Calculated properties

We ran PET-OMAD-S (machine-learned potential) on a neutral V_Ge center (site 3 of 3) in monoclinic Ge2Ir in C2/m (Ge-rich case, periodic cell with 36 atoms) and found that its defect formation energy is 1.77 eV.
We ran mBEEF on a (10-10)-oriented surface of trigonal Mo2Nb in P-3m1 (15.5 Å thick film) and found that its density of states within about 0.2 eV of the Fermi level is 0.660 states/eV per atom.
We ran HSE12s on a neutral Ta vacancy (site 2 of 2) in Ta5NbRh2 in P-4m2 (32-atom cell) and found that its density of states within about 0.4 eV of the Fermi level is 0.556 states/eV per atom.
When tetragonal MoO6Ta2 in P42/mnm is calculated with DFT (LDA) (remark: doubtful: it includes the strain energy of another functional's geometry), the energy of formation is -2.80 eV/atom.
When Cd substituting for Cu in YCuF6 in R-3 (1 in 4) is calculated with r²SCAN+rVV10 (remark: doubtful: it includes the strain energy of another functional's geometry), the substitution energy is 0.55 eV.
We ran DFT-r2SCAN on Mg2Ni3In in P63/mmc and found that its density of states within about 0.4 eV of the Fermi level is 0.651 states/eV per atom.
When the (10-11) surface of PtAu8Ag6 in R-3 (11.7 Å film) is calculated with DFT-r2SCAN, the mean distance to the nearest neighbour is 2.752 Å, the distance between the film's outermost nuclei is 10.94 Å and the shortest distance between two atoms is 2.703 Å.
When an Ir_Rh center in rhombohedral Al3Mg2Rh in R-3m (25% Ir doping) is calculated with DFT-HSE06, the density of states within about 0.4 eV of the Fermi level is 0.296 states/eV per atom.
We ran optB86b-vdW on a neutral Ta_Sc center in cubic Fe4ScTa in F-43m (24-site supercell, all Δμ = 0 relative to the elemental phases) (remark: doubtful: it includes the strain energy of another functional's geometry) and found that its defect formation energy is 0.34 eV.
When a neutral Y_Pd center in monoclinic Pd4YZn8 in C2/m (cell size N_atoms = 26) is calculated with DFT-HSE06, the density of states within about 0.4 eV of the Fermi level is 0.350 states/eV per atom.
We ran DFT-HSE06 on Zn4CdIn3Ga4 in I4mm and found that its density of states within about 0.4 eV of the Fermi level is 0.340 states/eV per atom.
We ran DFT-PBEsol on Ag substituting for Ir (4-fold site) in La2Ir3CuP4 in C222 (1 in 9) (remark: doubtful: it relaxed to a cell whose proportions differ from the given one's by over 8%) and found that its density of states within about 0.4 eV of the Fermi level is 0.350 states/eV per atom.
When ilmenite-type O3SiZn is calculated with DD-r²SCANH, the theoretical widest gap near the Fermi level is 7.497 eV and the theoretical gap between filled and empty levels is 7.497 eV.
We ran r²SCAN+SOC on a (100)-oriented surface of monoclinic CdPb4Te5 in C2/m (15.4 Å thick film) (remark: doubtful: it includes the strain energy of another functional's geometry) and found that its surface energy is 0.30 J/m2.
When a freestanding sheet of tetragonal H4IP in P4/nmm (2 monolayers) is calculated with r²SCAN+D4, the ionization energy is 6.85 eV.
When the (010) surface of IrPTe in Pmn21 (4.9 Å film) is calculated with sX-LDA (remark: doubtful: it includes the strain energy of another functional's geometry), the surface energy is 1.50 J/m2.